Calculated properties

In3Ga2Sn3 (Immm, orthorhombic), 119Sn Mössbauer spectrum / DFT-r2SCAN / mean isomer shift against CaSnO3 or SnO2 2.80 mm/s
Ca5Pt2Sn5 (C2/m, monoclinic), 119Sn Mössbauer spectrum / DFT-r2SCAN / mean isomer shift against CaSnO3 or SnO2 2.04 mm/s